DFT results

DD-r2SCAN gives Os_{Si} in quartz (silica) [P3_221] (lowest-energy configuration for each charge state) (remark: the supercell may bias an open shell's anisotropy; not checked against measurements) a slope of defect formation energy vs. (001) biaxial tensile strain, charge state -1, Fermi level at VBM of -3 meV/%, a strain sensitivity of the defect formation energy under [100] uniaxial tensile stress, signed minimum over orientations (q = -1, Fermi level at VBM) of -62 meV/% and a strain coefficient of the formation energy (tension positive) for uniaxial loading along [100] with free lateral relaxation, most positive over orientations, charge -1, Fermi level at EV of 31 meV/%.

B2GP-PLYP-D3(BJ)//ωB97X-D3(BJ) predicts that the gas-phase dissociative ionization e⁻ + TiCpCl → TiCp + Cl⁺ + 2 e⁻ (remark: not checked against measurements; a ground state's spin is unsure) has a thermochemical threshold at 0 K of 18.38 eV.

HSE06 on r2SCAN geometries gives an O atom (bonded to 3 In and 1 Ga; 2.85 Å from the defect) at an O vacancy (charge 0; the missing O was bonded to 2 In, 1 Ga and 1 Zn; nearest metals Zn at 1.5 Å, In at 1.9 Å, Ga at 2.5 Å, In at 2.6 Å and Zn at 3.1 Å) in a-InGaZnO (In:Ga:Zn = 2:1:2) (remark: such values missed their lab check; a learned potential made the glass) a C_Q(¹⁷O) of -1.71 MHz.

PBEsol on HSE06 geometries predicts that the (Cr_{i}–Ge_{Si}) defect complex in silicon (charge +1, spin 5/2, about C2v symmetry, nucleus: Si with 4 Si at 2.33 to 2.35 Å, 4.8 Å from the atom with the most spin, mean of 2 alike) (remark: the isotropic part lacks core polarization) has an isotropic part of the ²⁹Si hyperfine tensor of -3.28 MHz and a ²⁹Si anisotropic hyperfine parameter b (with A∥ = a + 2b) of -0.43 MHz.

r2SCAN + one-dimensional multiphonon theory with HSE06 coupling predicts that S_{O} in baddeleyite-type hafnium oxide (on O bonded to 3 Hf at 2.08 Å on average, magnetization 1 μB per cell at charge +1 and 0 μB per cell at charge 0) (remark: it has rearranged away from the named sites; one charge is never the lowest (negative U); other routes probably dominate; such values missed their lab check badly, and real capture can be far faster) has a direct non-radiative multiphonon capture cross-section for electrons at room temperature, defect initially in charge state +1 of 1.1e-23 cm².

ωB97M-V/C-PCM//B3LYP-D4 predicts that the aqueous oxidation of the Ga-As bond of Ga(OH)2(H2O)-AsH2 (a cluster model of GaAs) by H2O2 (4 further explicit waters, etchant at 1 mol/L, multistep oxidation) (remark: this method missed its lab check; the change with temperature is unreliable; probably too high, as this functional overestimates saddles with a long O-O bond; the metal has fewer neighbors than in many solids, so may react far more easily than its film; the metal may hold too few waters; ωB97M-V's barriers on metals are below measured ones) has a common logarithm of the transition-state theory (TST) rate per bond per second in 1 molar etchant at 80 °C of -5.0.

r2SCAN+rVV10 predicts that (3-dimethylaminopropyl)dimethylindium adsorbed on fluorinated bixbyite In2O3(111), with 10.1 F per nm² (0.56 intact molecules per nm²) (remark: not checked against measurements; partly dissociated, with a bond stretched by over 18%; one of several forms of this termination; a bond of the surface opens) has an adsorption energy (negative if bound) of -2.43 eV.

r2SCAN+rVV10 predicts that one H2 molecule in amorphous Nb2O5 (at one cell's bottleneck, in a ring of 6 Nb and 6 O atoms, centred 2.03 Å from the nearest atom of the undisturbed glass, closest contact H to O 2.04 Å) (remark: a learned potential made the glass) has a hop length of 5.3 Å, a maximum displacement of any glass atom between the initial and final states of the hop of 0.3 Å, an energy barrier for that single jump from its higher-energy side at coarser settings of 0.16 eV and a diffusion barrier of that individual hop from its more stable site, with coarser settings of 0.87 eV.

r2SCAN gives an unsupported (112) film with a thickness of 1.74 nm, made of tantalum phosphide [I4_1md] (Ta-terminated upper face, dissimilar lower face, 16 atomic layers) (remark: magnetic here, unlike the bulk, perhaps spuriously) a relaxed interlayer distance between layers 1 and 2 from the top (negative because their order is reversed) of -0.054 Å, a relaxed d_2,3 (top layer = 1) of 1.972 Å and a relaxed d_3,4 (top layer = 1) of 0.464 Å.

HSE06 on r2SCAN geometries gives an In atom (neighbours O at 2.04, 2.05, 2.11, 2.20 and 2.36 Å; nearest metal Zn at 3.06 Å; 4.36 Å from the defect) at interstitial H (charge 0; as H on metal; nearest metals Zn at 1.8 Å, In at 2.1 Å, In at 2.7 Å, Ga at 3.2 Å and In at 3.5 Å) in melt-quenched amorphous InGaZnO4 (quench rate 270 K/ps) (remark: a learned potential made the glass; the structure isn't a minimum in HSE06; this method's Ga and In couplings were 30 to 70% too small in two measured radicals; the isotropic part lacks core polarization; this form is never the stable one in HSE06) an isotropic hyperfine interaction with the indium-115 nucleus of -36.4 MHz, a principal ¹¹⁵In hyperfine coupling constant of least magnitude of -34.5 MHz, a principal ¹¹⁵In hyperfine coupling constant of intermediate magnitude of -36.8 MHz and a principal value of A(¹¹⁵In) with the largest magnitude of -37.8 MHz.

rev-vdW-DF2//r2SCAN+rVV10 gives the reaction In(CH3)3(g) → In(CH3)2* + CH3* (dissociative adsorption; In(CH3)2 goes to the N atom and CH3 to the Al atom) at two top atoms that surface each other across a trough (bare Al and bare N) on clean (10-10) face of AlN (1.23 nm² surface cell) (remark: not checked against measurements) an adsorption energy of the reactant before it reacts (negative values mean binding) of -1.98 eV and an overall reaction energy, from the separated reactants to the product of -2.20 eV.

r2SCAN predicts that the Σ19 (532)[-111] symmetric tilt grain boundary in fcc Al has a smallest distance between two Al atoms of 2.56 Å.